compound & symmetry & functional & weight gain in the first step of nickel uptake [%] \\
\hline
Ir$_2$HfSi & Pnma, #62 & r²SCAN & 5.5 \\
silver metasilicate (Ag$_2$SiO$_3$) & P2$_1$2$_1$2$_1$, #19 & r²SCAN & 6.0 \\